Simulation summary

- TiMnCo [Imma], temperature: 1600: PET-OMat difference between the largest and the smallest expansion along the cell's axes, from 300 K to 1600 K, in dynamics under a universal potential 9.6 10⁻⁶/K